Computed values

According to optB88-vdW, Cr2Ru3Al in P4/mmm (remark: doubtful: it includes the strain energy of another functional's geometry) has a formation energy of -0.1 eV/atom.
According to HSE06, ordered Al0.5Ga0.5Ni3 in P4/mmm has a density of states within about 0.2 eV of the Fermi level of 0.219 states/eV per atom, a spin polarisation near the Fermi level of 16.49 % and a largest spin moment on one atom of 0.516 μB.
According to r2SCAN+SOC, ThNa2Sb2 in P-3m1 ([1-100]–[11-20] shear strain: +2.25%) (remark: doubtful) has a mean electron effective mass of 0.67 m_e.
At the PBEsol level, CoAu5 in P4/mmm (+1.5% biaxial strain in the (001) plane) shows a computed band gap of 0.0 eV.
At the HSE06 level, SrYMg4Pd2 in Amm2 shows a density of states within about 0.2 eV of the Fermi level of 0.473 states/eV per atom.
At the PBEsol+DMFT level, PtMn2Cr in Fm-3m (constrained to the CrMn2Co lattice) shows a computed band gap of 0.0 eV.
At the GW (G0W0 from r2SCAN) level, TiSiO4 in I41/a shows a computed band gap of 4.2 eV.
At the HSE06 level, V7Co in Im-3m shows a formation energy of 0.0 eV/atom.
According to MACE-MPA-0 (machine-learned potential), BiCa4Se2Cl in I4/mmm has a formation energy of -1.7 eV/atom.
At the LDA level, Ga2CuFe in P4/mmm ([001] axis strained uniaxially by -2.4%) (remark: doubtful: it relaxed to a cell whose proportions differ from the given one's by over 8%) shows a density of states within about 0.2 eV of the Fermi level of 0.633 states/eV per atom, a mean Fermi velocity of 3.875 10⁵ m/s, a largest spin moment on one atom of 0.000 μB, an energy relative to the unstrained cell of 2.851 meV/atom and a uniaxial stress, positive in tension of -3.182 GPa.
At the HSE03 level, Zr2TiHfO2 in P1 (under an applied pressure of 4.5 GPa) shows a density of states within about 0.4 eV of the Fermi level of 0.265 states/eV per atom.
At the N12 level, TiCu2BaS4 in I222 shows a hole mass (harmonic mean over directions) of 0.533 m_e.
According to LDA, GaCu2Mn in Fm-3m (initial space group: Fm-3m) has a volume of 12 Å³/atom.
According to r2SCAN, Mg6SSeTe4 in P3m1 (+3.38% shear strain between [0001] and [11-20]) has a hole mass (harmonic mean over directions) of 0.611 m_e, an energy relative to the unstrained cell of 1.361 meV/atom and a shear stress of 0.424 GPa.
At the HSE06 level, Ag4CaBaGe2S8 in P222 shows a formation energy of -0.8 eV/atom.
At the GFN1-xTB (tight binding) level, InAlGa4N6 in Cmmm ([001] axis strained uniaxially by +0.8%) shows an energy relative to the unstrained cell of 0.456 meV/atom and a uniaxial stress, positive in tension of 1.476 GPa.
At the BEEF-vdW level, Sn4SO7 in R3 shows a computed band gap of 0.3 eV.
At the SevenNet-0 (machine-learned potential) level, TaVCN in R-3m shows a formation energy of -0.8 eV/atom.
At the r2SCAN level, CuPt3Co3 in Cm ([001]–[010] shear strain: +4.5%) shows a density of states within about 0.2 eV of the Fermi level of 0.705 states/eV per atom, a spin polarisation near the Fermi level of -58.58 % and a largest spin moment on one atom of 2.092 μB.
At the r2SCAN level, Cu6RuNi in P4/mmm shows a volume of 12 Å³/atom.
According to HSE06+D3, PtZr2S6 in P-31m ((0001)-plane biaxial strain: -1%) has a volume of 22 Å³/atom.
According to r2SCAN, Ag3TlGa2Te6 in I-4 has a formation energy of -0.3 eV/atom.
At the LDA level, Au2MnLi in Fm-3m (parallel (FM) spin order) shows a volume of 14 Å³/atom.
According to r2SCAN, PbSr2H8 in C2/m has a density of 3.864 g/cm³, a mean distance to the nearest neighbour of 2.113 Å, a lattice constant a of 10.07 Å, a lattice constant b of 7.613 Å, a lattice constant c of 4.639 Å and a β of the conventional cell of 109.4 °.
According to HSE06, Eu2MgZnAl6 in C222 (+3% biaxial strain in the (100) plane, other dimensions held) (remark: doubtful) has a density of states within about 0.2 eV of the Fermi level of 0.212 states/eV per atom.
According to r2SCAN, HfTi2VN4 in Cm (on the lattice of HfZr2VN4) has a density of states within about 0.4 eV of the Fermi level of 0.393 states/eV per atom and a largest spin moment on one atom of 2.029 μB.
According to r2SCAN, Mn3Ge in Pm-3m ([001]–[110] shear strain: +3%) (remark: doubtful) has an energy relative to the unstrained cell of 4.324 meV/atom and a shear stress of 3.164 GPa.
At the PBEsol level, okayamalite (Ca2B2SiO7) ([100] axis strained uniaxially by +1%) shows a computed band gap of 5.8 eV.
According to EV93, NbF5 in P4/n (at 3 GPa) (remark: doubtful) has a hole mass (harmonic mean over directions) of 7.778 m_e.
According to r2SCAN, ordered CdSe0.5Te0.5 in P-4m2 has a shear modulus (Hill average) of 14.52 GPa, a Young's modulus (Hill average) of 39.37 GPa, an energy relative to the Pmn21 structure of 4.27 meV/atom, a Poisson's ratio (Hill average) of 0.356 and a longitudinal speed of sound in a polycrystal of 3.406 km/s.
According to RPA@r2SCAN, AlSc2YC in P4/mmm has a formation energy of -0.6 eV/atom.
At the HSE06+D3 level, C8H10N14O4 in P-1 ((001)-plane biaxial strain: -1%) shows a lattice constant a of 5.318 Å, a lattice constant b of 6.791 Å, a lattice constant c of 10.56 Å, a density of 1.720 g/cm³, a mean distance to the nearest neighbour of 1.176 Å and a shortest distance from H to its first shell of neighbours of 1.015 Å.